{"compound": "K3Ta2FeO9", "space_group": "P-3m1", "system": "neutral Ta vacancy, 30-atom cell", "method": "r2SCAN+rVV10", "total spin moment m_s of the cell [μ_B]": 11, "maximum atom-resolved spin moment [μ_B]": 2.232}
{"compound": "trigonal Hf2ZrSiC4", "space_group": "P3m1, trigonal", "system": "In incorporated on the Si sublattice (In_Si), 1 out of 4", "method": "optB86b-vdW", "remark": "doubtful", "total spin moment m_s of the cell [μ_B]": 0.276, "maximum atom-resolved spin moment [μ_B]": 0.033}
{"compound": "NaSrCuF6", "space_group": "P312", "system": "neutral Cu interstitial, 27-atom cell", "method": "GAM", "total spin moment m_s of the cell [μ_B]": 5, "maximum atom-resolved spin moment [μ_B]": 0.867}
{"compound": "trigonal Ac2NOCl", "space_group": "P3m1, trigonal", "system": "neutral vacant Ac site (Va_Ac) (next to 1 N and 3 O), 30-site supercell", "method": "GAM", "remark": "doubtful: the moment doesn't fit the electron count, so bands are partly filled on this k-mesh", "total spin moment m_s of the cell [μ_B]": 2.75, "maximum atom-resolved spin moment [μ_B]": 0.558}
{"compound": "triclinic Ag2CuAsO4", "space_group": "P1, triclinic", "system": "Cl incorporated on the O sublattice (Cl_O) (site 3 of 4), 1 out of 16", "method": "r2SCAN+rVV10", "total spin moment m_s of the cell [μ_B]": 1, "maximum atom-resolved spin moment [μ_B]": 0.619}
{"compound": "tetragonal ordered Cd0.125Hg0.125Zn0.75Se", "space_group": "P-42m, tetragonal", "system": "Sb incorporated on the Zn sublattice (Sb_Zn) (site 1 of 3), 16.7% Sb doping", "method": "DFT-PBEsol", "remark": "doubtful: the moment doesn't fit the electron count, so bands are partly filled on this k-mesh", "total spin moment m_s of the cell [μ_B]": 0.749, "maximum atom-resolved spin moment [μ_B]": 0.210}
{"compound": "monoclinic YGaAl2N4", "space_group": "Pm, monoclinic", "system": "neutral vacant N site (Va_N) (next to 3 Al), 32-site supercell", "method": "DFT-r2SCAN", "total spin moment m_s of the cell [μ_B]": 1, "maximum atom-resolved spin moment [μ_B]": 0.072}
{"compound": "CuAsSe2", "space_group": "Pnma", "system": "Mn substituting for Cu, 12.5% Mn", "method": "rVV10", "remark": "doubtful: the moment doesn't fit the electron count, so bands are partly filled on this k-mesh", "total spin moment m_s of the cell [μ_B]": 4.917, "maximum atom-resolved spin moment [μ_B]": 4.067}
{"compound": "rhombohedral GaAl6P4As3", "space_group": "R3m, rhombohedral", "system": "neutral vacant Al site (Va_Al) (site 3 of 6), 42-site supercell", "method": "r2SCAN+D4", "total spin moment m_s of the cell [μ_B]": 3, "maximum atom-resolved spin moment [μ_B]": 0.402}
{"compound": "orthorhombic BaLaAgS3", "space_group": "Cmcm, orthorhombic", "system": "Sb incorporated on the S sublattice (Sb_S) (5-fold site), 1 out of 18", "method": "r2SCAN+D3(BJ)-ATM", "total spin moment m_s of the cell [μ_B]": 1, "maximum atom-resolved spin moment [μ_B]": 0.321}
{"compound": "scheelite-type ScVO4", "space_group": "I41/a", "system": "Zn substituting for Sc, 1 in 10", "method": "r2SCAN+rVV10", "total spin moment m_s of the cell [μ_B]": 1, "maximum atom-resolved spin moment [μ_B]": 0.041}
{"compound": "orthorhombic AgBiSF2", "space_group": "Cmcm, orthorhombic", "system": "P incorporated on the S sublattice (P_S), 1 out of 6", "method": "DFT-r2SCAN", "total spin moment m_s of the cell [μ_B]": 1, "maximum atom-resolved spin moment [μ_B]": 0.397}
{"compound": "hexagonal FrCdCl3", "space_group": "P63/mmc, hexagonal", "system": "S incorporated on the Cl sublattice (S_Cl), 1 out of 18", "method": "DFT-PBEsol", "total spin moment m_s of the cell [μ_B]": 0.999, "maximum atom-resolved spin moment [μ_B]": 0.494}
{"compound": "orthorhombic NaTlO", "space_group": "Pmmn, orthorhombic", "system": "Mn incorporated on the Tl sublattice (Mn_Tl), 1 out of 8", "method": "TASK", "total spin moment m_s of the cell [μ_B]": 6, "maximum atom-resolved spin moment [μ_B]": 4.466}
{"compound": "monoclinic BaWO4", "space_group": "C2/c, monoclinic", "system": "As incorporated on the W sublattice (As_W), 1 out of 4", "method": "DFT-r2SCAN", "total spin moment m_s of the cell [μ_B]": 1, "maximum atom-resolved spin moment [μ_B]": 0.208}
{"compound": "triclinic CuPbF6", "space_group": "P-1, triclinic", "system": "Au incorporated on the Cu sublattice (Au_Cu), 1 out of 4", "method": "MS0", "remark": "doubtful: the run may have ended in a false, metastable or unconverged electronic or spin state", "total spin moment m_s of the cell [μ_B]": 4}
{"compound": "tetragonal Cs3GeF7", "space_group": "P4/mbm, tetragonal", "system": "neutral interstitial Cs (Cs_i), 44-site supercell", "method": "DFT-PBEsol", "total spin moment m_s of the cell [μ_B]": 1, "maximum atom-resolved spin moment [μ_B]": 0.228}
{"compound": "orthorhombic ordered K0.5Na0.5TaO3", "space_group": "Amm2, orthorhombic", "system": "neutral vacant O site (Va_O) (2-fold site), 40-site supercell", "method": "DFT-PBEsol", "remark": "doubtful: the moment doesn't fit the electron count, so bands are partly filled on this k-mesh", "total spin moment m_s of the cell [μ_B]": 1.298, "maximum atom-resolved spin moment [μ_B]": 0.059}
{"compound": "tetragonal ordered Mg0.875Zn0.125O", "space_group": "P4/mmm, tetragonal", "system": "Ag incorporated on the Mg sublattice (Ag_Mg) (site 4 of 4), 1 out of 28", "method": "MGGAC", "total spin moment m_s of the cell [μ_B]": 1.002, "maximum atom-resolved spin moment [μ_B]": 0.485}
{"compound": "1T-HfS2", "space_group": "P-3m1", "system": "Li substituting for Hf, 1 in 9", "method": "DFT-PBEsol", "remark": "doubtful: the moment doesn't fit the electron count, so bands are partly filled on this k-mesh", "total spin moment m_s of the cell [μ_B]": 1.339, "maximum atom-resolved spin moment [μ_B]": 0.178}
{"compound": "monoclinic Co3Se4O10Cl2", "space_group": "C2/m, monoclinic", "system": "In incorporated on the Co sublattice (In_Co) (site 1 of 2), 1 out of 6", "method": "PBEsol+SOC", "total spin moment m_s of the cell [μ_B]": 13.99, "maximum atom-resolved spin moment [μ_B]": 2.487, "maximum absolute local orbital moment [μ_B]": 0.257}
{"compound": "orthorhombic ordered YSc0.5In0.5N2", "space_group": "Pmm2, orthorhombic", "system": "neutral vacant Y site (Va_Y) (site 2 of 2), 32-site supercell", "method": "DFT-r2SCAN", "remark": "doubtful: the moment doesn't fit the electron count, so bands are partly filled on this k-mesh", "total spin moment m_s of the cell [μ_B]": 2.16, "maximum atom-resolved spin moment [μ_B]": 0.377}
{"compound": "tetragonal Rb2PoBr6", "space_group": "I4/m, tetragonal", "system": "Te incorporated on the Br sublattice (Te_Br) (3-fold site), 1 out of 24", "method": "DFT-PBEsol", "total spin moment m_s of the cell [μ_B]": 1, "maximum atom-resolved spin moment [μ_B]": 0.478}
{"compound": "geikielite (MgTiO3)", "space_group": "R-3, rhombohedral", "system": "Y incorporated on the Mg sublattice (Y_Mg), 1 out of 8", "method": "SCAN+rVV10", "total spin moment m_s of the cell [μ_B]": 1, "maximum atom-resolved spin moment [μ_B]": 0.471}